Simulation summary

When initially bare rutile GeO2(110), after replacing 5.6 O per nm² by S (A = 1.07 nm² per surface cell) is calculated with r²SCAN+rVV10 (remark: a rebuilt layer, which a real surface needn't reach; from a provisional projection; sensitive to the slab's thickness), the bond-averaged S-Ge ICOHP for added S atoms with Ge coordination number 2 is -6.15 eV and the average S–Ge ICOBI of added S atoms coordinated to 2 Ge is 0.87.